Calculated properties

Compound & Symmetry & Functional & Electronic density of states N(EF) with SO coupling [per eV per atom] & Cohesive energy with SOC [eV per atom] \\
\hline
HfFeRh4Zn2 & P4/mmm & r²SCAN & 0.17 & 4.98 \\